(0001) surface of α-quartz SiO$_2$ with 9.7 geminal silanols per nm², after 6.3 OH/nm² have been substituted by Cl, one impact of a neutral 25 eV Ar atom, along the surface normal, aiming point 0.1 Å from the uppermost Si atom, trajectory missing Cl 2.7 Å above the top by 1.97 Å and H 1.7 Å above the top by 1.32 Å, 0 K slab; RPBE on r2SCAN geometries (remark: not checked against measurements; one trajectory, not a mean; too near zero to tell its sign); E$_{final}$ − E$_{initial}$ (relaxed slab + outgoing species at rest vs. untouched slab + free projectile) 0.04 eV
clean (100) surface of silicon with buckled dimers in a p(2×2) arrangement, one impact of a neutral 50 eV Ar atom, incident at 55° from the normal, on a line that passes 0.80 Å from Si at the top and 1.31 Å from Si 1.4 Å below the top, slab at 0 K; RPBE on r2SCAN geometries (remark: not checked against measurements; not converged with the k-mesh; one trajectory, not a mean); E$_{final}$ − E$_{initial}$ (relaxed slab + outgoing species at rest vs. untouched slab + free projectile) 4.63 eV